Simulation summary

* LaPtGa2Ge [I4mm, #107], (112)-oriented surface, Pt termination above LaGa2 and, on the other side, Ge termination above LaGa2: r2SCAN mean E_surf 1.09 J m-2, azimuthally averaged mean surface stress (tensile > 0) 1.5 N/m
* EuGe2 [Cmmm, #65], (001)-oriented surface, 2 Ge termination above Eu and, on the other side, Eu termination above 2 Ge: r2SCAN mean E_surf 1.12 J m-2, azimuthally averaged mean surface stress (tensile > 0) 0.9 N/m
* SrAl2O4 [C2, #5], (001)-oriented surface, O termination above Al and, on the other side, O termination above Sr: r2SCAN mean E_surf 1.31 J m-2, position of filled surface states above the valence band edge 1.06 eV, surface LUMO depth below the bulk conduction band minimum 0.12 eV, azimuthally averaged mean surface stress (tensile > 0) 0.1 N/m
* ScMgPt2Ga4 [Amm2, #38], (100)-oriented surface, half a plane of Ga termination above MgPt and, on the other side, half a plane of Ga termination above Ga and ScPt: r2SCAN mean E_surf 1.45 J m-2, azimuthally averaged mean surface stress (tensile > 0) 1.2 N/m
* Co3Pt5 [Cmmm, #65], (110)-oriented surface, half a plane of CoPt termination above CoPt and CoPt and, on the other side, half a plane of CoPt termination above 2 Pt: r2SCAN mean E_surf 2.10 J m-2, azimuthally averaged mean surface stress (tensile > 0) 2.5 N/m
* CoRu7 [P-6m2], (0001) surface, ending in 4 Ru over CoRu3 and, on the other side, ending in CoRu3 over 4 Ru: r2SCAN mean E_surf 2.69 J m-2, azimuthally averaged mean surface stress (tensile > 0) 3.3 N/m
* CuMg7O8 [P4/mmm, #123], (100)-oriented surface, Mg4O4 termination above CuMg3O4 and, on the other side, CuMg3O4 termination above Mg4O4: r2SCAN mean E_surf 1.02 J m-2, azimuthally averaged mean surface stress (tensile > 0) 4.0 N/m
* YMn2Si2 [I4/mmm, #139], (001)-oriented surface, Y termination above Si and, on the other side, Si termination above 2 Mn: r2SCAN mean E_surf 1.91 J m-2, azimuthally averaged mean surface stress (tensile > 0) -0.1 N/m
* cubic perovskite SrMoO3, (210)-oriented surface, SrO termination above MoO2 and, on the other side, MoO2 termination above SrO: r2SCAN mean E_surf 1.55 J m-2, azimuthally averaged mean surface stress (tensile > 0) 0.6 N/m
* MnAl3 [I4/mmm, #139], (101)-oriented surface, Al termination above Mn and, on the other side, Al termination above Al and Mn: r2SCAN mean E_surf 1.51 J m-2, azimuthally averaged mean surface stress (tensile > 0) 1.8 N/m
* Nb3Al2C [P4132], (111) surface, ending in Al over Nb3C and, on the other side, ending in 3 Al over 3 Nb: r2SCAN mean E_surf 2.49 J m-2, azimuthally averaged mean surface stress (tensile > 0) 1.5 N/m
* ordered InAs0.25P0.75 [P-43m, #215], (110)-oriented surface, In2P2 termination above In2AsP and, on the other side, In2AsP termination above In2P2: r²SCAN+rVV10 mean E_surf 0.80 J m-2, azimuthally averaged mean surface stress (tensile > 0) 0.5 N/m
* L10-ordered MnGa, (100)-oriented surface, Mn termination above Ga and, on the other side, Ga termination above Mn: r2SCAN mean E_surf 1.53 J m-2, azimuthally averaged mean surface stress (tensile > 0) 1.1 N/m
* Sc3ZnN [Pm-3m], (111) surface, ending in N over Sc3Zn and, on the other side, ending in Sc3Zn over N: r2SCAN mean E_surf 2.07 J m-2, azimuthally averaged mean surface stress (tensile > 0) -0.2 N/m
* cuprokalininite (CuCr2S4), (111)-oriented surface, Cr termination above Cu and, on the other side, Cu termination above 3 S: r2SCAN mean E_surf 0.98 J m-2, azimuthally averaged mean surface stress (tensile > 0) -0.6 N/m
* Ni5O4(AsO4)2 [C2/m], (001) surface, ending in 3 O over 3 Ni and, on the other side, ending in 3 O over As: r2SCAN mean E_surf 1.07 J m-2, azimuthally averaged mean surface stress (tensile > 0) 2.3 N/m